First-principles data

Q: What does r2SCAN give for palladium on the rhodium site in RhNi3Al4 [#123] (substituted fraction x = 1/4)?
A: The unit-cell parameter a is 2.901 angstrom, the length of lattice vector c is 11.59 angstrom, the average distance from the impurity site to the 8 nearest atoms is 2.594 angstrom and the lattice volume change on a per-atom basis is 0.431 %.

Task: estimate the r2SCAN result for Mg2LaY2 [#63].
Answer: unit-cell parameter a 3.837 angstrom, unit-cell edge length b 28.25 angstrom, length of lattice vector c 5.580 angstrom, volumetric mass density 4.011 g/cc, average nearest-neighbor distance 3.310 angstrom and shortest interatomic distance 3.272 angstrom

Task: estimate the r2SCAN result for Mg3ZnSn2O8 [#44].
Answer: unit-cell parameter a 6.027 angstrom, unit-cell edge length b 6.218 angstrom and length of lattice vector c 8.592 angstrom

Task: estimate the HSE06+D3 result for Sn2GeS2Se4 [C2/m].
Answer: unit-cell parameter a 14.03 angstrom, unit-cell edge length b 3.682 angstrom, length of lattice vector c 8.897 angstrom, volumetric mass density 5.215 g/cc, average nearest-neighbor distance 2.564 angstrom and lattice angle β of the conventional cell 107.1 degrees

Task: estimate the r2SCAN result for NbRu3Al2 [#123].
Answer: unit-cell parameter a 3.072 angstrom and length of lattice vector c 9.023 angstrom

Task: estimate the r2SCAN+rVV10 result for Pt2SSe3 [#156].
Answer: unit-cell parameter a 3.686 angstrom and length of lattice vector c 10.54 angstrom

Task: estimate the PBEsol result for tungsten on the lithium site (site 2 of 2) in hexagonal lithium peroxide [#194] (substituted fraction x = 1/16).
Answer: unit-cell parameter a 3.007 angstrom, length of lattice vector c 8.701 angstrom, average distance from the impurity site to the 6 nearest atoms 1.961 angstrom and lattice volume change on a per-atom basis 6.613 %

Q: What does PBEsol give for cobalt on the platinum site in Y5Pt2Ag [#69] (substituted fraction x = 1/8)?
A: The unit-cell parameter a is 10.95 angstrom, the unit-cell edge length b is 10.85 angstrom, the length of lattice vector c is 13.07 angstrom, the average distance from the impurity site to the 9 nearest atoms is 2.869 angstrom and the lattice volume change on a per-atom basis is -0.768 %.